Simulation summary

Task: estimate the TASK result for the N-decorated V_O near the interface between the (001) face of monoclinic HfO2 and amorphous SiO2 (0.5 Å into the monoclinic HfO2 from interface 2) (remark: one site in one model; shallow levels aren't counted).
Answer: most stable charge state for EF at the valence band maximum of monoclinic HfO2 2 e and stable charge state at EF = E_CBM of monoclinic HfO2 -1 e